Simulation summary

formula & symmetry & case & experimental value & functional & remark & result \\
\hline
stannite CuZn2GaSe4 & I-42m & - & - & Boltzmann equation in r2SCAN & - & off-diagonal fraction κ$_{OD}$/κ$_L$ at 300 K (BTE, r2SCAN) 1.86 %; κ$_{ph}$ anisotropy ratio (max/min, 300 K, r2SCAN-BTE) 1.07; minimum principal component of κ$_{ph}$(300 K) from the BTE at the r²SCAN level 9.19 W m-1 K-1; ⟨Γ/ω⟩ (phonon BTE, r2SCAN, 300 K) 1.37 %; isotropic average of the lattice thermal conductivity tensor at 300 K (Boltzmann transport, r2SCAN meta-GGA) 9.41 W m-1 K-1; isotropically averaged lattice contribution to the thermal conductivity for a crystallite size of 20 nm at 300 K (DFT, r2SCAN) 2.23 W m-1 K-1 \\
BaAlO(BO3) & Cccm & - & - & DFT-r2SCAN & - & calculated electronic band gap 5.20 eV \\
BiInSe$_3$ & R3m & - & - & DFT-HSE06 & - & valence band complexity factor N$_v$*K* from HSE06 2.3; minimum effective mass of holes over all directions at the HSE06 level 0.29 m_e; largest principal hole effective mass (HSE06) 0.45 m_e; minimum vertical separation between the two highest valence bands near the VBM (HSE06) 0.76 eV; assured valence-band Fermi surface complexity factor N$_v$*K* from HSE06 2.3; assured HSE06 hole DOS effective mass 0.66 m_e \\
MgZnO$_2$ & Pmc2$_1$ & - & - & DD-r2SCANH with spin-orbit coupling & - & DD-r2SCANH minimum direct gap minus fundamental gap 0.00 eV \\
CaLaCrTiO6 & P21 & (001) surface & - & r2SCAN+U & - & surface energy 1.32 J m-2 \\
Zn(N3)2 & C2 & - & - & r2SCANh & without LO-TO splitting & top zone-centre optical mode 2268 cm⁻¹ \\
Zn$_4$TeSe$_2$S & I-42m & - & - & DFT-HSE06 & - & atomic volume 23.6 Å³/atom \\
HfTi2N & Cmmm & - & - & the Boltzmann equation for a metal (r2SCAN, scaled by Ziman's formula, with PBEsol's spin-orbit correction) & - & electrical resistivity due to phonon scattering at 77 K in the Ziman approximation, using r2SCAN with any correction for spin-orbit interaction 2.43 μΩ cm \\
La3PbC & Pm-3m & - & - & r2SCAN+rVV10 & - & ΔH$_f$ -0.58 eV per atom \\
FeCo$_4$ & I4/m & j: 1.5, double counting: fixed, bands: r2scan, kelvin: 600 & - & r2SCAN+DMFT at 600 K with J = 1.5 eV and a fixed double counting & - & sensitivity of the electrical resistivity to a factor-of-ten decrease in the assumed scattering rate 7 %; thermoelectric power factor S²σ of the paramagnetic phase at 600 K from DMFT 0.7 μW/(cm K²); paramagnetic DMFT electronic thermal conductivity at 600 K 15.1 W m-1 K-1 \\
TeSe2 & C2 & - & - & DFT-HSE06 & - & calculated minimum direct band gap 0.79 eV; bandgap calculated with spin–orbit coupling (SOC) 0.66 eV \\
Ho$_2$Mo$_2$C$_3$ & C2/m & - & - & Meep, on r2SCAN & - & dense L/S contrast of the mask 95.2 %; mask-induced best-focus difference between two pitches 7.2 nm \\
beta-HfMo2O8 & C2/c & - & - & DFT-r2SCAN & - & K$_0$ 107 GPa \\
hollandite TiO2 & I4/m & - & TiO2 (rutile, P42/mnm): shear modulus 111.5 GPa (polycrystal, 298 K), Young's modulus 284.2 GPa (polycrystal, 298 K) & r2SCAN+U & - & shear modulus 42 GPa; Young's modulus 113 GPa \\
CsIrP & P4/nmm & - & - & the Boltzmann equation for a metal (on r2SCAN's electron-phonon coupling, with PBEsol's spin-orbit correction) & - & r2SCAN electron mean free path at 300 K, including any spin-orbit correction 13.2 nm; r2SCAN electron-phonon resistivity at 300 K, SOC-corrected where applicable 27.96 μΩ cm; r2SCAN square-wire resistivity ρ (w = 8 nm, T = 300 K, any SOC correction included) 41.3 μΩ cm; Drude transport lifetime τ$_{tr}$ at T = 300 K 20.2 fs; r2SCAN electrical resistivity anisotropy ratio (max/min, including any SOC correction) 11.21; phonon-limited resistivity at 300 K along the most conductive direction (r2SCAN, with any spin-orbit correction) 19.47 μΩ cm \\
HgSnAs$_2$ & I-42d & - & - & HSE06+D3 & - & atomic volume 27.2 Å³/atom \\
Li$_4$Mn$_3$Fe(BO$_3$)$_4$ & P1 & - & - & HSE06, on the structure from r2SCAN+U, of the electrons alone, at long wavelengths & - & birefringence Δn 0.046; refractive index n 1.732 \\
Hg$_3$ZrSe$_2$Br$_6$ & P2$_1$/c & - & - & AMSET (on r2SCAN's bands) & - & photodiode electron mobility μ$_n$ 4.3 cm²/Vs; μ$_p$ in the photodiode 1.0 cm²/Vs \\
CaNiIn$_4$ & Cmcm & - & - & DFT-r2SCAN & - & K$_0$ 62 GPa \\
ZrTi$_4$N$_2$ & R-3m & - & - & r2SCAN+D4 & the magnetic order is undecided & total magnetic moment per atom 0.10 μB/atom \\
Fe$_3$Rh$_5$ & Cmmm & - & - & DFT-r2SCAN & the magnetic order is undecided & largest site-resolved magnetic moment 3.41 μB; magnetic polarization J 1.43 T; magnitude of the spin polarization at the Fermi level 21 %; energy of the lowest non-ferromagnetic order relative to the ferromagnetic state 2 meV per magnetic atom \\
chalcopyrite AgAlS$_2$ & - & - & - & r2SCAN+rVV10 with the gap of HSE06, with independent particles & - & 193 nm k value of the film 1.33; film refractive index at 193 nm 2.64 \\
sulvanite-type Cu3NbS4 & P-43m & bands: hse06, direction: fastest, kelvin: 300, field: 100, length: 50, deformation: 1.93 & - & ensemble Monte Carlo (on r2SCAN's valleys corrected by HSE06, with an input set by hand) & with an input chosen by hand & Monte Carlo electron mobility along the field 33 cm²/Vs \\
NbSiO$_4$ & I4$_1$/amd & - & - & Boltzmann equation in r2SCAN & without scattering by spins & κ$_{ph}$ anisotropy ratio (max/min, 300 K, r2SCAN-BTE) 1.56; minimum principal component of κ$_{ph}$(300 K) from the BTE at the r²SCAN level 17.94 W m-1 K-1; average lattice thermal conductivity at 300 K (r2SCAN) 21.27 W m-1 K-1 \\
Al$_2$Ge$_4$O$_{10}$(O$_2$) & P-1 & temperature: 300, grain: 20 & - & Boltzmann equation in PET-OMAD, on a structure that the potential relaxed and DFT didn't & - & proportion of lattice thermal conductivity due to interband phonon tunnelling at 300 K (Boltzmann transport, machine-learned interatomic potential) 3.05 %; MLIP-BTE ratio of four-phonon to total scattering for heat-conducting modes at T = 300 K 9.7 %; thermal-conductivity-weighted median phonon mean free path at 300 K from the BTE with a machine-learning interatomic potential 42.0 nm; a-axis lattice thermal conductivity at 300 K (BTE, machine-learned potential) 13.91 W m-1 K-1; lattice thermal conductivity along the b axis at 300 K from the Boltzmann transport equation with a machine-learning potential 13.57 W m-1 K-1; lattice thermal conductivity κ$_L$ in the c direction at 300 K from the phonon BTE with a machine learning interatomic potential 1.60 W m-1 K-1 \\
PbLa$_2$Te$_4$ & C2/m & - & - & DFT-HSE06 & - & calculated electronic band gap 1.58 eV \\
BeHgGe$_2$P$_4$ & I-4 & - & - & DFT-r2SCAN & - & total magnetic moment per atom 0.00 μB/atom \\
Er$_2$Ni$_2$Cd & P4/mbm & - & - & anisotropic Eliashberg theory in r2SCAN & - & T$_c$ (anisotropic Eliashberg, r2SCAN) 1.1 K \\
2H-AgCoO$_2$ & P6$_3$/mmc & - & - & r2SCAN+U & - & K$_0$ 188 GPa \\
La4Ti3O12 & R-3 & - & - & the Bethe-Salpeter equation for an X-ray absorption spectrum (on r2SCAN's bands) & at one of O's 2 sites & X-ray absorption cross section at the first maximum of the oxygen K edge from the Bethe–Salpeter equation 1.07 Mb \\
YInSe2 & R-3m & - & - & Boltzmann equation in r2SCAN+rVV10 & - & ⟨Γ/ω⟩ (phonon BTE, r2SCAN, 300 K) 9.46 % \\
HgZn3Se4 & P-43m & - & - & r2SCAN+rVV10 & - & K$_0$ 64 GPa \\